DFT results

- anatase TiO2 with 1 W for Ti and 2 N for O in 16 formula units, lowest arrangement found, stress-free: r²SCAN+rVV10 (remark: this method missed its lab check; these methods wrongly put other TiO2 phases below rutile) total-energy difference (this phase minus rutile) -4.1 meV per formula unit